Simulation summary

With r2SCAN meta-GGA, we obtain for the Ga_{W} defect in tungstic oxide (WO3) [P21/c] (remark: this charge state isn't settled) a Q_Bader(Ga), q = +2 of 2.07 e, a Q_Bader(Ga), q = +1 of 2.09 e, a Q_Bader(Ga), q = 0 of 2.10 e and a Q_Bader(Ga), q = -3 of 2.11 e.
Calculations on the Ga_{Y} defect in trigonal yttrium oxide fluoride with r2SCAN meta-GGA (remark: this charge state isn't settled) yield a Q_Bader(Ga), q = +3 of 2.04 e and a Q_Bader(Ga), q = +2 of 2.04 e.
With r²SCAN+rVV10, we obtain for a top Ga atom (originally bonded to 3 O) carrying 2 acnac (the surface has 2 H on its O atoms; acnac = 4-iminopent-2-en-2-olate) on clean β-Ga2O3(010) (A = 1.37 nm² per surface cell) (remark: the surface is metastable, as it has a lower form) a Bader charge of the Ga atom of 1.93 e, a total ligand charge by Bader partitioning of -1.12 e, a Ga atom outward displacement of 1.91 angstrom, a minimum bond length of the Ga atom to the surface of 1.80 angstrom and a number of surface atoms still bonded to the Ga atom of 1.
With r²SCAN+rVV10, we obtain for a top Ga atom (originally bonded to 6 F) carrying 2 Cl (the surface has 2 F fewer) on sixfold-coordinated site on GaF3(01-12) (A = 2.01 nm² per surface cell) (remark: a state may be metastable) a Bader charge of the Ga atom of 2.05 e, a total ligand charge by Bader partitioning of -1.06 e, a Ga atom outward displacement of -0.05 angstrom, a minimum bond length of the Ga atom to the surface of 1.89 angstrom and a number of surface atoms still bonded to the Ga atom of 4.